DFT results

Compound	Symmetry	Case	Method	Remark	Result
WN	Pm-3m	Si on W's site, rich limits set by the pure elements or spontaneous vacancies, ignoring other compounds	PBEsol on r²SCAN geometries	not checked against measurements	solution energy of Si under W-rich conditions, relative to bulk Si 2.15 eV; solution energy of Si under N-rich conditions, relative to bulk Si 1.05 eV
Ta2C	P-3m1	Al on C's site, rich limits set by the pure elements or spontaneous vacancies, ignoring other compounds	RPBE on r²SCAN geometries	not checked against measurements	solution energy of Al under Ta-rich conditions, relative to bulk Al 4.42 eV; solution energy of Al under C-rich conditions, relative to bulk Al 6.41 eV
molybdenum mononitride	Pnma	Al substitutional on N	optB86b-vdW on r²SCAN geometries	not checked against measurements; the perfect host can distort, which makes this less sure	Al impurity formation energy, referenced to bulk Al and N₂ 6.00 eV
titanium disilicide	Fddd	S interstitial defect, most stable configuration, S on the site of a displaced Si atom, 5 Ti and 4 Si neighboring S, host Si left off lattice positions, S from H₂S with H₂ evolution	PBEsol on rescaled r²SCAN geometries	not checked against measurements	solution energy without ZPE correction 2.46 eV; energy of solution corrected for zero-point vibrations using r2SCAN frequencies 2.37 eV
one Cu atom inserted into an a-C:H network containing 36% hydrogen	-	q = -1 e, Fermi level in mid-gap, arithmetic mean over the global-minimum sites of the cells	r²SCAN+rVV10 on r²SCAN geometries	not checked against measurements; the glass is a bond-switching model; the glass settled further in some cells	solution energy relative to bulk Cu 2.60 eV; solution energy relative to a free copper atom -1.53 eV
low-density amorphous form of SiO₂	-	one CH4 molecule, lowest-energy site in one cell, centered 3.25 Å from the nearest atom of the pristine glass, shortest contact H–O 2.67 Å	r²SCAN+rVV10	not checked against measurements; the glass is a bond-switching model	solution energy (relative to the free gas, negative if bound) -0.27 eV; zero-point vibrational energy (ZPVE) correction to the solution energy 0.04 eV
excess Rh atom dissolved in fluorosilicate glass (SiOF) at 7% F	-	total cell charge 0, mean over cells of the lowest-energy site	DD-PBE0 on r²SCAN geometries	not checked against measurements; the glass is a bond-switching model	solution energy relative to a free rhodium atom -0.04 eV
wolfram	Im3̄m	He interstitial defect, lowest-energy site, He coordinated by 4 W, relative to He gas	r²SCAN	not checked against measurements	solution energy without ZPE correction 6.47 eV; ZPE-corrected solution energy 6.56 eV
trinickel silicide	Pm3̄m	F interstitial defect, most favorable position, F surrounded by 1 Si and 3 Ni atoms, supplied by HF decomposition with H₂ evolution	r²SCAN	not checked against measurements	solution energy without ZPE correction 4.54 eV; ZPE-corrected solution energy 4.51 eV
extra Ru atom in phosphosilicate glass with one P to eight Si	-	total cell charge 0, mean over cells of the lowest-energy site	PBEsol on r²SCAN geometries	not checked against measurements; the glass is a bond-switching model	solution energy relative to bulk Ru 4.88 eV; solution energy relative to a free ruthenium atom -2.88 eV
TiAlN₂	I4₁/amd	Ru interstitial defect, atomically ordered alloy	r²SCAN	not checked against measurements	solution energy of Ru relative to bulk Ru 9.27 eV
nickel monoaluminide	Pm3̄m	Ru substitutional on Ni, rich conditions defined by equilibrium with the elemental solids or by vacancy formation energies falling to zero, other intermetallic or compound phases disregarded	RPBE on r²SCAN geometries	not checked against measurements	solution energy of Ru under Ni-rich conditions, relative to bulk Ru 0.00 eV; solution energy of Ru under Al-rich conditions, relative to bulk Ru -1.04 eV
NiSi	Pnma	Ti on Ni's site	optB86b-vdW on r²SCAN geometries	not checked against measurements	dissolution energy of Ti with elemental bulk Ti and Ni as reference states 1.24 eV
divanadium nitride	P3̄1m	Cu substitutional on N, energetically preferred site among the inequivalent ones	RPBE on r²SCAN geometries	not checked against measurements	Cu impurity formation energy, referenced to bulk Cu and N₂ 6.08 eV
TiN	Fm-3m	I trapped at a vacancy of Ti, I next to 6 N and 4 Ti, including the vacancy's formation, I taken from HI with release of H2, removed Ti referred to the pure element	RPBE on rescaled r²SCAN geometries	not checked against measurements	solution energy without ZPE correction 12.63 eV; energy of solution corrected for zero-point vibrations using r2SCAN frequencies 12.66 eV
one excess Co atom in hydrogenated a-SiN at 20 at.% H	-	q = +2 e, Fermi level in mid-gap, arithmetic mean over the global-minimum sites of the cells	PBEsol on r²SCAN geometries	not checked against measurements; the glass is a bond-switching model; the glass settled further in some cells; the guest binds to a flaw of the glass in some cells; this method may prefer other sites	solution energy relative to bulk Co 3.45 eV; solution energy relative to a free cobalt atom -2.37 eV